DFT results

DFT (r2SCAN) predicts that a neutral missing Ir atom (next to 8 Al and 2 Pt) in Ir2PtCuAl8 [P422, #89] (relative to the pure elements, supercell of 24 atoms) has a ΔEf of 1.94 eV.